{"compound": "4H-SiC (P63mc) with Al on 0.781% of the C sites (3.8×10²⁰ cm⁻³)", "system": "periodic array of neutral dopants, site beside 4 Si (quasi-cubic), at the undoped r2SCAN lattice, site symmetry 3m, no spin-orbit coupling", "method": "LAK on r2SCAN geometries", "remark": "not checked against measurements; another form is close in energy, and other methods may prefer it", "projection of the CBM state onto Al [%]": 0.6, "E_c(minority spin) − E_c(majority spin) [eV]": 0.008}